Computed values

## HfSe (space group P63/mmc), neutral v_Hf, supercell of 36 atoms, under selenium-rich conditions
r2SCAN+SOC results
remark: doubtful: it includes the strain energy of another functional's geometry
defect formation enthalpy ΔH_f: -1.81 eV

## ordered GaP0.625Sb0.375 (space group R3)
optPBE-vdW results
calculated HOMO-LUMO gap: 0.000 eV

## Pt2NiCu9 (space group P-3m1), (0001) slab, d_slab = 18.8 Å
HSE06 hybrid DFT results
workfunction: 4.84 eV

## CdHg5STe5 (space group Cm), Zn_Hg (site 5 of 5), 1/15 substitution
r2SCAN meta-GGA results
lattice constant a: 15.11 angstrom
b: 4.551 angstrom
length of lattice vector c: 12.84 angstrom
average distance from the dopant site to its 4 nearest neighbors: 2.655 angstrom
per-atom volume change ΔV/V_0: -1.217 %

## HPbOI (space group C2/m), neutral F_i, 32-atom supercell
mBEEF results
calculated HOMO-LUMO gap: 0.000 eV

## Sc4InGaN2 (space group P-6m2), (11-20) slab, d_slab = 4.8 Å
r2SCAN meta-GGA results
workfunction: 3.21 eV

## GeSb2Te4 (space group R-3m), neutral v_Sb, 28 atoms per supercell, pure elements as reference
SevenNet-l3i5 (machine-learned potential) results
defect formation enthalpy ΔH_f: 0.38 eV

## SnGeSe2 (space group P3m1), neutral Ge-on-Sn antisite (site 2 of 3), 36-atom cell
PBE0 results
calculated largest energy gap near the Fermi level: 1.142 eV
calculated HOMO-LUMO gap: 1.142 eV

## Sc5ZrAu4 (space group P4/mmm), (110) slab, d_slab = 7.0 Å
DFT (PBEsol) results
workfunction: 3.55 eV

## Y6AuSe5 (space group C2/m), (010) slab, d_slab = 6.1 Å
r2SCAN meta-GGA results
average DOS within approximately ±0.2 eV of the Fermi level: 0.616 states/eV per atom

## Pd3V2S8 (space group P-3m1), 2D sheet, N = 2 layers
GW (G0W0@r2SCAN) results
calculated minimum vertical band gap: 2.977 eV

## Zr5CN4 (space group Immm)
r2SCAN+D3(BJ)-ATM results
average DOS within approximately ±0.2 eV of the Fermi level: 0.309 states/eV per atom

## Y2CrPt3Si4 (space group P-4m2), neutral Pt_Si (site 1 of 3), 30-atom supercell
PBEsol+DMFT results
largest long-lived d-shell local moment in the paramagnetic state: 2.833 μ_B
highest instantaneous on-site magnetic moment of the d electrons: 3.238 μ_B

## In3Al2N3P2 (space group Cm), Zn_In (site 2 of 3), 1/9 substitution
HSE06 hybrid DFT results
calculated HOMO-LUMO gap: 0.000 eV

## SnTiNb2S8, neutral v_Nb (site 1 of 2) in a sheet, 36-atom supercell
HISS results
remark: doubtful
workfunction: 5.86 eV

## ZnVO3 (space group P-1)
DFT (PBEsol) results
softest optical mode frequency at q = 0 (negative if unstable): 84.45 cm^-1

## MgYPt2, film, in (110) orientation,, roughly 7 Å in thickness, outermost Mg sites occupied by Cd
optB86b-vdW results
workfunction: 4.09 eV

## Sc5Ga2N7 (space group C2/m), (001) surface, 13.7 Å film
r2SCAN+SOC results
electron affinity χ: 2.28 eV

## PuPt2Si2 (space group Cmme), Sb substituting for Si (4-fold site), 1 in 12
DFT-LDA results
remark: not the ground state; doubtful: it includes the strain energy of another functional's geometry
ΔE_sub: 1.62 eV

## ScIn2Ga2N5 (space group Cm)
HSE06 hybrid DFT results
calculated largest energy gap near the Fermi level: 2.172 eV
calculated HOMO-LUMO gap: 2.172 eV

## CsTcF6 (space group R-3m)
HLE17 results
remark: doubtful: the average over energy may be far from the value at the Fermi level itself, and can even change the other way
average DOS within approximately ±0.4 eV of the Fermi level: 1.050 states/eV per atom

## Ni2Pd3AuZn6 (space group I4mm)
r2SCAN meta-GGA results
compression modulus: 158 GPa

## NbRu3Ge2 (space group P4/mmm), (110) slab, d_slab = 8.5 Å
HSE06 hybrid DFT results
remark: doubtful: it includes the strain energy of another functional's geometry
surface energy: 1.68 J m-2

## ordered Zr0.5Ti0.5Zn2 (space group F-43m), neutral Ti_Zr, 24 atoms per supercell, pure elements as reference
SevenNet-l3i5 (machine-learned potential) results
defect formation enthalpy ΔH_f: 0.27 eV

## MgSc2O (space group R3m), (11-20) slab, d_slab = 6.4 Å
r2SCAN meta-GGA results
average nearest-neighbor distance ⟨d_NN⟩: 2.336 angstrom
vertical distance between the film's topmost and bottommost nuclei: 4.859 angstrom
shortest interatomic distance d_min: 2.004 angstrom

## MAX-phase Ti2GaC, Si_C, 12.5% Si doping
r2SCAN meta-GGA results
average DOS within approximately ±0.4 eV of the Fermi level: 0.395 states/eV per atom

## BaLa2Co (space group P-3m1), (11-20) slab, d_slab = 6.1 Å
HSE06 hybrid DFT results
average DOS within approximately ±0.2 eV of the Fermi level: 0.890 states/eV per atom

## Hf3CSb (space group Cmcm)
DFT (PBEsol) results
elastic Debye temperature θ_D: 329.6 K

## KIrS2 (space group R-3m), neutral Ir vacancy, 28-atom cell
mTASK results
net magnetic moment of the simulation cell (spin only): 3 μ_B
max. atomic spin moment m_s: 0.258 μ_B

## LaYBi2 (space group R-3m), Si_Bi, 1/14 substitution
DFT (PBEsol) results
ΔE_sub: 1.19 eV

## Sr2OTe (space group Cmcm), Br_Te, 1/8 substitution
SevenNet-0 (machine-learned potential) results
ΔE_sub: -0.79 eV

## Hf4MnRh3 (space group P4/mmm), (110) slab, d_slab = 11.4 Å
HISS results
calculated bandgap: 0.00 eV